BaNaNbO₄ (space group I4̄) | PBE | mean atomic volume: 18.3 Å^3/atom